Calculated properties

When amorphous Sb36Ge19Te28S17 is calculated with r2SCAN with HSE06's shift (remark: a learned potential made the glass), the n(1550 nm) is 4.642. When amorphous As27Ge22Se51 is calculated with r2SCAN with HSE06's shift (remark: a learned potential made the glass), the n(1550 nm) is 2.850. We ran r2SCAN with HSE06's shift on a-Ge<sub>34</sub>Sb<sub>33</sub>Te<sub>33</sub> (remark: a learned potential made the glass) and found that its n(1550 nm) is 5.161. When a-Ge<sub>17</sub>Te<sub>67</sub>S<sub>16</sub> is calculated with r2SCAN with HSE06's shift (remark: a learned potential made the glass), the n(1550 nm) is 4.117. When a-Ge<sub>42</sub>Sb<sub>20</sub>Te<sub>38</sub> is calculated with r2SCAN with HSE06's shift (remark: a learned potential made the glass), the n(1550 nm) is 5.114. We ran r2SCAN with HSE06's shift on a-Ge<sub>41</sub>Se<sub>59</sub> (remark: a learned potential made the glass) and found that its n(1550 nm) is 2.873. When a-Ge<sub>42</sub>S<sub>30</sub>Se<sub>28</sub> is calculated with r2SCAN with HSE06's shift (remark: a learned potential made the glass), the n(1550 nm) is 2.724. When a-As<sub>19</sub>Ge<sub>6</sub>S<sub>75</sub> is calculated with r2SCAN with HSE06's shift (remark: a learned potential made the glass), the n(1550 nm) is 2.242. We ran r2SCAN with HSE06's shift on a-Sb<sub>33</sub>Ge<sub>29</sub>Se<sub>38</sub> (remark: a learned potential made the glass) and found that its n(1550 nm) is 4.554. When amorphous As29Ga18S53 is calculated with r2SCAN with HSE06's shift (remark: a learned potential made the glass), the n(1550 nm) is 2.609. When a-Ge<sub>25</sub>Ga<sub>8</sub>Te<sub>67</sub> is calculated with r2SCAN with HSE06's shift (remark: a learned potential made the glass), the n(1550 nm) is 4.169. We ran r2SCAN with HSE06's shift on amorphous As39Ge24Te19Se18 (remark: a learned potential made the glass) and found that its n(1550 nm) is 3.870. When a-Sb<sub>28</sub>Ag<sub>20</sub>Se<sub>52</sub> is calculated with r2SCAN with HSE06's shift (remark: a learned potential made the glass), the n(1550 nm) is 3.522. We ran r2SCAN with HSE06's shift on a-Sb<sub>27</sub>Ga<sub>17</sub>Ge<sub>6</sub>Te<sub>50</sub> (remark: a learned potential made the glass) and found that its n(1550 nm) is 4.456. When amorphous As38In12Te50 is calculated with r2SCAN with HSE06's shift (remark: a learned potential made the glass), the n(1550 nm) is 4.170. When a-Sb<sub>37</sub>Ga<sub>17</sub>Te<sub>40</sub>Se<sub>6</sub> is calculated with r2SCAN with HSE06's shift (remark: a learned potential made the glass), the n(1550 nm) is 4.492. We ran r2SCAN with HSE06's shift on a-Ge<sub>23</sub>Sb<sub>11</sub>Se<sub>42</sub>S<sub>24</sub> (remark: a learned potential made the glass) and found that its n(1550 nm) is 2.467. We ran r2SCAN with HSE06's shift on a-Sb<sub>36</sub>Ge<sub>27</sub>In<sub>7</sub>Te<sub>30</sub> (remark: a learned potential made the glass) and found that its n(1550 nm) is 5.462. We ran r2SCAN with HSE06's shift on amorphous Sb31Ge6Se63 (remark: a learned potential made the glass) and found that its n(1550 nm) is 3.067. We ran r2SCAN with HSE06's shift on a-Ge<sub>24</sub>As<sub>16</sub>Se<sub>30</sub>Te<sub>30</sub> (remark: a learned potential made the glass) and found that its n(1550 nm) is 3.491. When a-As<sub>39</sub>Se<sub>61</sub> is calculated with r2SCAN with HSE06's shift (remark: a learned potential made the glass), the n(1550 nm) is 2.895. We ran r2SCAN with HSE06's shift on a-Sb<sub>51</sub>Si<sub>13</sub>Te<sub>36</sub> (remark: a learned potential made the glass) and found that its n(1550 nm) is 5.036. When a-Sb<sub>22</sub>As<sub>18</sub>Se<sub>60</sub> is calculated with r2SCAN with HSE06's shift (remark: a learned potential made the glass), the n(1550 nm) is 3.163. When a-Ag<sub>19</sub>Se<sub>81</sub> is calculated with r2SCAN with HSE06's shift (remark: a learned potential made the glass), the n(1550 nm) is 3.502. We ran r2SCAN with HSE06's shift on a-Sb<sub>52</sub>Te<sub>48</sub> (remark: a learned potential made the glass) and found that its n(1550 nm) is 5.627. When a-Sb<sub>38</sub>As<sub>6</sub>Se<sub>36</sub>Te<sub>20</sub> is calculated with r2SCAN with HSE06's shift (remark: a learned potential made the glass), the n(1550 nm) is 3.884. When amorphous Sb45Ge19S36 is calculated with r2SCAN with HSE06's shift (remark: a learned potential made the glass), the n(1550 nm) is 4.228. We ran r2SCAN with HSE06's shift on a-Ge<sub>43</sub>Sn<sub>14</sub>Se<sub>43</sub> (remark: a learned potential made the glass) and found that its n(1550 nm) is 4.178. When a-As<sub>39</sub>Sb<sub>17</sub>Ga<sub>13</sub>S<sub>31</sub> is calculated with r2SCAN with HSE06's shift (remark: a learned potential made the glass), the n(1550 nm) is 3.909. We ran r2SCAN with HSE06's shift on a-Ge<sub>26</sub>As<sub>17</sub>Te<sub>39</sub>Se<sub>18</sub> (remark: a learned potential made the glass) and found that its n(1550 nm) is 3.893. When a-Ge<sub>48</sub>As<sub>5</sub>S<sub>25</sub>Se<sub>22</sub> is calculated with r2SCAN with HSE06's shift (remark: a learned potential made the glass), the n(1550 nm) is 3.334. We ran r2SCAN with HSE06's shift on amorphous Ge26As20Sb16Te38 (remark: a learned potential made the glass) and found that its n(1550 nm) is 4.968.